Computed values

isolated Mo adatom on Ta(110) with 25% In in the top layer / r2SCAN+rVV10 (remark: the added element's arrangement is assumed) / distance to the nearest Ta atom (at the easiest hop's saddle) 2.40 Å / height above the clean surface's outermost atom (at the easiest hop's saddle) 1.66 Å / Bader charge (at the easiest hop's saddle) -0.09 e / magnitude of its Hirshfeld spin moment (at the easiest hop's saddle) 3.05 μB